* dissociation of adsorbed SiH2I2 into adsorbed SiH2I and I on PF3-precovered Ni/Si-terminated NiSi(111) (2.6 PF3/nm²), surface cell area 1.16 nm²: harmonic transition-state theory on rev-vdW-DF2 (remark: this method missed its lab check on clean surfaces' barriers; the layer rearranges into a higher form than its reference, and a lower one may exist; any barrier to entering the layer is left out) log10 of the reaction probability per collision from the gas (300 °C, if the layer doesn't block it) -4.7
* reaction Ni(CH2CHCH2)(Cp)* → Ni(CH2CCH2)(Cp)* + H* on Ni-terminated δ-Ni2Si(100) (axes b < a < c) precovered with 7.6 H per nm², surface cell area 1.05 nm²: r2SCAN+rVV10//rev-vdW-DF2 (remark: the same calculation in rev-vdW-DF2 missed its lab check on clean surfaces' barriers; the layer rearranges into a higher form than its reference, and a lower one may exist; an adsorbate's ring lies on the surface, and has nearly left its metal; the surface itself rearranges; only an estimate, as no saddle converged) activation barrier from the adsorbed reactant 1.02 eV
* the reaction SiH2OC(CH3)(CHC(CH3)(O))* → SiHOC(CH3)(CHC(CH3)(O))* + H* on Ir(100): harmonic transition-state theory on RPBE//rev-vdW-DF2 (remark: the saddle is mainly another motion than the bond's breaking) log10 of the forward rate constant in s⁻¹ (200 °C) 10.3, log10 of the forward rate constant in s⁻¹ (300 °C) 10.8, log10 of the forward rate constant in s⁻¹ (400 °C) 11.2, log10 of the backward rate constant in s⁻¹ (300 °C, per site at unit coverages) 0.3
* a-In–Ga–Zn–O with cation ratio In:Ga:Zn = 3:1:2, O atom (neighbours Ga at 1.93 Å (which has 4 O), Zn at 1.98 Å (4 O), In at 2.27 Å (5 O), In at 2.31 Å (6 O); 2.77 Å from the defect) at an O vacancy (charge +2; the missing O was bonded to 2 In, 1 Ga and 1 Zn; nearest metals In at 1.9 Å, Ga at 2.0 Å, In at 2.6 Å, In at 2.9 Å and Zn at 3.2 Å), spectrum broadened by 1 eV, photon energies calibrated using the experimental ZnO peak: LAK with a full core hole on r2SCAN geometries (remark: such values missed their lab check; a learned potential made the glass; includes a lasting rearrangement of the glass) onset of the O K-edge absorption (where the cross-section reaches 0.25 Mb) 532.03 eV, centroid of the O K-edge absorption (over 528 to 548 eV) 538.17 eV, peak energy of the O K-edge absorption (1st of 2 peaks) 533.4 eV, peak energy of the O K-edge absorption (2nd of 2 peaks) 534.9 eV
* pristine Rh(111), band of the in-plane vibration of H bonded to three Rh (the lower in wavenumber of 2 such; one mode per cell) at the reacting site before the step Me* + H* → CH4 (earlier: CH4 dissociates at a bond to H), cell area 1.0 nm²: r2SCAN+rVV10 (remark: not checked against measurements) infrared intensity (per cell, field normal to the surface) 0.0 km/mol
* a-In–Ga–Zn–O with cation ratio In:Ga:Zn = 4:1:1, O atom (bonded to 3 In; to 3 In and 1 Ga without the defect; 3.03 Å from the defect) at an O vacancy with one H 3.2 Å away (charge -1; as H on metal; the missing O was bonded to 2 In, 1 Ga and 1 Zn; the metals nearest to the vacant site are Ga at 1.5 Å, In at 1.9 Å, In at 2.1 Å, Ga at 3.7 Å and In at 3.8 Å): r2SCAN (remark: not checked against measurements; a learned potential made the glass; it may ionize in a larger cell; metals trap two of the electrons, and in HSE06 such forms are almost never as stable as charge +1; includes a lasting rearrangement of the glass; without the cell's charged background, about 0.2 eV higher per unit of positive charge; with the core hole its sign may differ) initial-state O 1s binding-energy shift (relative to its element's mean in the defect-free film) -0.69 eV, initial-state O 1s binding-energy shift (relative to the same atom without the defect) -0.88 eV
* PtAl in P213, freestanding 0.73 nm (100) film, 6 atomic layers, Al/Pt termination on both surfaces, each cut 0.92 Å above the next Al/Pt layer, ordered F adlayer on the top surface at 4.2 atoms/nm², T = 300 K, transport along the lower-conductance in-plane <100> direction: r2SCAN (remark: not checked against measurements) ballistic conductance per width 3.46 G₀/nm, ballistic conductance per cross-sectional area 0.366 ×10¹⁵ S/m², ratio to the bulk's ballistic conductance per area 1.81, ratio to the bulk's conductivity (at the same constant relaxation time) 1.60, ratio to the clean film's ballistic conductance (along the same crystal direction) 0.788
* a-In–Ga–Zn–O with cation ratio In:Ga:Zn = 2:3:1, O atom (bonded to 2 Ga; 3.30 Å from the defect) at an O vacancy holding one H (charge -1; as H on metal; the missing O was bonded to 2 In, 1 Ga and 1 Zn; nearest metals In at 1.7 Å, Zn at 2.2 Å, Ga at 2.3 Å, In at 3.1 Å and Ga at 3.4 Å): HSE06 on r2SCAN geometries (remark: such values missed their lab check; a learned potential made the glass; it may ionize in a larger cell; metals trap two of the electrons, and in HSE06 such forms are almost never as stable as charge +1) quadrupole coupling C_Q of ¹⁷O -5.56 MHz
* the reaction CH3CH(CH3)OH* → CH3CH(CH3)O* + H* on Mo(110) precovered with 10.7 O per nm², 1.12 nm² cell: harmonic transition-state theory on RPBE//rev-vdW-DF2 (remark: the layer has a lower arrangement that the search missed; may be too fast, as any rise to the separated fragments isn't counted) log10 of the forward rate constant in s⁻¹ (200 °C) 6.3, log10 of the forward rate constant in s⁻¹ (300 °C) 7.5, log10 of the forward rate constant in s⁻¹ (400 °C) 8.3
* diamond cubic Si in Fd-3m, S on Si's site next to interstitial N, charge 0, spin 1/2, about Cs symmetry, nucleus: Si with 4 Si at 2.35 to 2.36 Å, 3.87 Å from the atom with the most spin: DD-PBE0 on HSE06 geometries (remark: the cell is far too small for this state; the isotropic part lacks core polarization) isotropic ²⁹Si hyperfine coupling a -20.6 MHz, axial ²⁹Si hyperfine coupling b (A∥ = a + 2b) -0.66 MHz
* ZrCp2Cl adsorbed on Si-terminated ZrSi2(021) (axes c < a < b): RPBE//rev-vdW-DF2 (remark: the same calculation in rev-vdW-DF2 missed its lab check) formation energy (against Zr(s), CH4(g), HCl(g) and H2(g)) 9.75 eV
* ZrSiO4 in I41/amd, Zr vacancy, charge -1, spin 1/2, about C1 symmetry, nucleus: Zr with 8 O at 2.11 to 2.29 Å, 4.22 Å from the atom with the most spin: r2SCAN on HSE06 geometries (remark: this charge is never the stable one; the state is in doubt; the isotropic part is numerically unsure by about 3 MHz; the isotropic part lacks core polarization; in a test radical the isotropic part was over 25% off the all-electron value) isotropic ⁹¹Zr hyperfine coupling a 0.65 MHz
* Fe_2/NH-TiN(111) (full NH layer on the next N sites), most stable of the structures adsorbed flat: r2SCAN+rVV10 (remark: its magnetic state differs between methods; an idealized termination) shortest Fe-Fe distance within the cluster 2.46 Å, shortest distance to a surface N atom 1.92 Å, net Bader charge on the cluster 1.40 e, net Hirshfeld spin moment on the cluster 5.8 μB, adhesion energy against the free cluster frozen in this shape (positive if bound) 4.06 eV
* non-crystalline In-Ga oxide of metal composition In:Ga = 2:1, O atom (neighbours In at 2.08 Å (which has 5 O), In at 2.11 Å (5 O), In at 2.18 Å (6 O); 2.24 Å from the defect) at an O vacancy (charge +2; the missing O was bonded to 3 In; nearest metals In at 2.2 Å, In at 2.3 Å, In at 2.5 Å, In at 3.4 Å and In at 3.4 Å): r2SCAN (remark: not checked against measurements; a learned potential made the glass; without the cell's charged background, about 0.2 eV higher per unit of positive charge; with the core hole its sign may differ) initial-state O 1s binding-energy shift (relative to its element's mean in the defect-free film) 0.68 eV, initial-state O 1s binding-energy shift (relative to the same atom without the defect) 0.63 eV
* the aqueous cleavage of the Si-O bond of SiF3-OSi(OH)3 (a cluster model of SiO2) by F⁻, 6 further explicit waters, etchant at 1 mol/L, associative path: ωB97M-V/SMD//B3LYP-D4 (remark: this method missed its lab check) electronic energy of the reactant complex relative to the separated reactants -68.5 kJ/mol, electronic energy of the first transition state relative to the separated reactants (Si-F forms) -65.5 kJ/mol, electronic energy of the first intermediate relative to the separated reactants (adduct) -121.1 kJ/mol, electronic energy of the second transition state relative to the separated reactants (Si-O forms) -103.3 kJ/mol, electronic energy of the second intermediate relative to the separated reactants (adduct) -136.5 kJ/mol, electronic energy of the third transition state relative to the separated reactants (H transfer) -113.1 kJ/mol
* elementary step SiH3CH3* → CH3* + SiH3* on the Si-terminated C54-TiSi2(111) slab bearing 17.6 Ti per nm², surface cell area 1.36 nm²: r2SCAN+rVV10//rev-vdW-DF2 (remark: the same calculation in rev-vdW-DF2 missed its lab check on clean surfaces' barriers; the program warned about an electronic state; an adsorbed state may be short-lived; it may split as it lands; the barrier may be far too high, as the path may not begin at the reactant's lowest pose; the path may rise further; only an estimate, as no saddle converged; further bonds break past the saddle) activation barrier from the adsorbed reactant 1.81 eV
* the aqueous cleavage of the Ga-N bond of Ga(OH)F(H2O)-NHGa(OH)2(H2O) (a cluster model of GaN) by HF2⁻, 3 further explicit waters, etchant at 1 mol/L, a path on which the metal first binds the new group: ωB97M-V/SMD//B3LYP-D4 (remark: this method missed its lab check; includes the metal's uptake of water; the metal may hold too few waters; forms with a further bridge, which can be much lower, were left out) Gibbs energy of the reactant complex relative to the separated reactants (25 °C) 6.0 kJ/mol, Gibbs energy of the first transition state relative to the separated reactants (Ga-F forms, 25 °C) 11.9 kJ/mol, Gibbs energy of the first intermediate relative to the separated reactants (with the bond whole and a new group other than water on the metal, 25 °C) -30.6 kJ/mol, Gibbs energy of the second transition state relative to the separated reactants (Ga-F forms, 25 °C) -5.4 kJ/mol, Gibbs energy of the second intermediate relative to the separated reactants (with the bond whole and a new group other than water on the metal, 25 °C) -38.8 kJ/mol, Gibbs energy of the third transition state relative to the separated reactants (Ga-N breaks and H transfer, 25 °C) 28.6 kJ/mol
* bare Al(111), ordered monolayer of C6H6O (R-OH → RO* + ½ H2, R = phenyl), 4.15 molecules per nm², 2 per cell: r2SCAN+rVV10 on rev-vdW-DF2 geometries (remark: not checked against measurements; a thicker slab binds a little more weakly) reaction energy per molecule (from the uncoated surface and the gas, negative if favourable) -1.31 eV
* a-In–Ga–Zn–O with cation ratio In:Ga:Zn = 2:1:2, O atom (bonded to 2 Ga and 2 Zn; 2.98 Å from the defect) at an O vacancy holding one H (charge +1; as H on metal; the missing O was bonded to 2 In and 1 Zn; nearest metals In at 2.0 Å, Zn at 2.1 Å, In at 2.1 Å, Zn at 2.9 Å and Ga at 3.6 Å): HSE06 on r2SCAN geometries (remark: such values missed their lab check; a learned potential made the glass) quadrupole coupling C_Q of ¹⁷O -2.58 MHz
* N on O's site in amorphous In-Ga-Zn oxide (In:Ga:Zn = 1:4:1), at an O site originally bonded to Ga at 1.85 Å, Ga at 1.91 Å, Ga at 2.01 Å: DD-PBE0 (remark: a learned potential made the glass; not checked against measurements, and a related check on crystals missed; a single hole may be bound too weakly; one site in one model; includes a lasting rearrangement of the glass) transition level below conduction band (0/-1) 1.69 eV, transition level above valence band (0/-1) 2.15 eV
* La/V co-substituted Pca2₁ ZrO2 (La on 9.38% of cation sites, V on 9.38% of cation sites), stress-free, Zr26La3V3O64 SQS supercell, one configuration: LDA (remark: not checked against measurements) mean optical permittivity 5.74
* second intermediate in the aqueous cleavage of the Si-O bond of Si(OH)3-OGe(OH)3 (a cluster model of SiGe's oxide) by H2F3⁻, 3 further explicit waters, etchant at 1 mol/L, associative path; at this point: adduct: B3LYP-D4/C-PCM Si-O distance (bond to the leaving group) 1.854 Å, Si-F distance (new bond) 1.704 Å, angle between the new bond and the bond to the leaving group 178 degrees
* Sc2O3 glass, one Ar atom, guest stationary in the most stable position of one cell, its centre 2.34 Å from the nearest atom of the empty glass, nearest guest–host pair Ar–Sc at 2.56 Å: r2SCAN+rVV10 (remark: a learned potential made the glass) Bader charge of Ar -0.05 e, largest displacement of an atom of the glass 0.40 Å, strain energy of the glass 0.48 eV
* single B adatom on the W(100) surface: transition-state theory on RPBE with r2SCAN+rVV10's prefactor (remark: the same calculation in r2SCAN+rVV10 missed its lab check on barriers) rate per path of hopping in the easiest direction (25 °C) 1.3e-21 s⁻¹, rate per path of hopping in the easiest direction (100 °C) 9.1e-15 s⁻¹, rate per path of hopping in the easiest direction (250 °C) 5.9e-07 s⁻¹, rate per path of hopping in the easiest direction (400 °C) 0.013 s⁻¹
* aqueous cleavage of the Sn-O bond of Sn(OH)3-OZn(OH)(H2O)2 (a cluster model of an oxide of In, Ga, Zn or Sn, such as IGZO or ITO) by H2O2 (keeping its O-O bond), 3 additional explicit water molecules, 1 M etchant, pathway in which the metal first binds the incoming group: r2SCAN-D4/SMD//B3LYP-D4 (remark: this method missed its lab check; includes the metal's uptake of water; the metal may hold too few waters; forms with a further bridge, which can be much lower, were left out) Gibbs energy of the reactant complex relative to the separated reactants (25 °C) -115.7 kJ/mol, Gibbs energy of the first transition state relative to the separated reactants (Sn-O forms, 25 °C) -71.0 kJ/mol, Gibbs energy of the first intermediate relative to the separated reactants (with the bond whole and a new group other than water on the metal, 25 °C) -102.0 kJ/mol, Gibbs energy of the second transition state relative to the separated reactants (2 H transfers, 25 °C) -91.9 kJ/mol, Gibbs energy of the second intermediate relative to the separated reactants (with the bond whole and a new group other than water on the metal, 25 °C) -117.0 kJ/mol, Gibbs energy of the third transition state relative to the separated reactants (Sn-O breaks, 25 °C) -68.4 kJ/mol
* diamond (C), substitutional Cr atom, total magnetic moment 2 μB for q = 0 and 1 μB for q = -1: HISS (remark: this method missed its lab check) transition level above valence band (0/-1) 4.44 eV, transition level below conduction band (0/-1) 1.58 eV
* one hydrogen atom introduced into the amorphous Ta4N structure, 1.95, 1.98, 2.06 and 2.09 Å from four nearby tantalum atoms, at one cell's lowest-energy site: r2SCAN (remark: a learned potential made the glass) Bader charge of H -0.66 e, rough partial volume of H 2.3 Å³, largest displacement of a host atom (one of Ta) 0.11 Å
* C2 on Ru(10-15) with 8.9 preadsorbed O atoms per nm², surface cell area 1.35 nm²: rev-vdW-DF2 (remark: the layer rearranges into a higher form than its reference, and a lower one may exist; the search may have missed a lower arrangement of the layer) net Bader charge on the adsorbate -0.83 e, work function change on adsorption 0.32 eV, highest harmonic wavenumber of the adsorbate 1339 cm-1
* the aqueous cleavage of the Si-Ge bond of Si(GeH3)(OH)F-GeH3 (a cluster model of SiGe) by OH⁻, 3 further explicit waters, etchant at 1 mol/L, associative path: ωB97M-V/SMD//B3LYP-D4 (remark: this method missed its lab check; ωB97M-V's barriers for Ge and SiGe are far above those from measured etch rates) Gibbs energy barrier at 25 °C (largest rise from the reactants or any minimum reached first) 43.4 kJ/mol, log10 of the Eyring rate per bond in s⁻¹ (25 °C, 1 mol/L of etchant) 5.2, log10 of the second-order Eyring rate constant per bond in L mol⁻¹ s⁻¹ (25 °C, dilute limit) 8.9
* hydroxylated anatase TiO2(001) surface (4.7 terminal OH/nm²), surface Ti atom (bonded to 6 O; 1.5 Å below the adsorbate-free surface's top heavy atom) beside intact adsorbed SiHCl3, at a coverage of 0.78/nm²: PBEsol ΔSCF on r2SCAN+rVV10 geometries (remark: its lab check passed, but had no case like this; the real surface's full reconstruction is left out; less sure for a transition metal in a compound) core-level Ti 2p3/2 binding-energy shift (relative to the substrate's own line) -0.15 eV
* amorphous Ga2O3, O atom (bonded to 3 Ga; 3.46 Å from the defect) (the lower in coupling of 2 such) at interstitial H (charge +1; as a hydroxyl; nearest metals Ga at 2.4 Å, Ga at 2.4 Å, Ga at 2.5 Å, Ga at 2.5 Å and Ga at 2.6 Å): r2SCAN (remark: such values missed their lab check; a learned potential made the glass) quadrupole coupling C_Q of ¹⁷O 4.98 MHz, field-gradient asymmetry η 0.34
* a-SiO2 between two Ru(0001) contacts (1.1 extra O/nm²), Si atom (bonded to 3 O at 1.63 to 1.66 Å and 1 Si at 2.51 Å; 1.4 Å from the defect's centre; 4.8 Å into the amorphous SiO2 from the electrode's outer plane) at an O vacancy (3.8 Å into the amorphous SiO2 from the electrode's outer plane) in a stack: PBEsol ΔSCF on r2SCAN geometries (remark: atoms' shifts narrowly missed their lab check; one small model of the interface; the frozen core made Si's shifts 12% too large in test molecules) core-level Si 2p binding-energy shift (relative to the same atom without the defect) -0.86 eV, initial-state part of the Si 2p shift (relative to the same atom without the defect) -0.15 eV, final-state (screening) part of the Si 2p shift (relative to the same atom without the defect) -0.71 eV